Computed values

Task: estimate the HSE06+SOC result for valence-band holes in BaZnSe<sub>2</sub>O<sub>8</sub> (R-3).
Answer: thermopower at 900 K for a doping level of 1e+18 cm⁻³ 883 μV K⁻¹, thermopower at 900 K for a doping level of 1e+19 cm⁻³ 685 μV K⁻¹, thermopower at 900 K for a doping level of 1e+20 cm⁻³ 486 μV K⁻¹ and thermopower at 900 K for a doping level of 1e+21 cm⁻³ 288 μV K⁻¹

Q: What does r2SCAN give for the rubidium copper oxide RbCuO (I4/mmm)?
A: The mean linear expansion coefficient α at 100 K is 14.9 ×10⁻⁶ K⁻¹, the mean linear expansion coefficient α at 200 K is 18.3 ×10⁻⁶ K⁻¹, the mean linear expansion coefficient α at 300 K is 19.5 ×10⁻⁶ K⁻¹, the mean linear expansion coefficient α at 400 K is 20.0 ×10⁻⁶ K⁻¹, the mean linear expansion coefficient α at 500 K is 20.0 ×10⁻⁶ K⁻¹ and the mean linear expansion coefficient α at 700 K is 21.0 ×10⁻⁶ K⁻¹.